Calculated properties

ordered AgBr0.75Cl0.25 (Pm-3m), point defect Br_i^{0}, 32-atom supercell, elemental reference states
functional: PET-OMat-S+D3(BJ) (machine-learned potential)
defect formation energy: 0.57 eV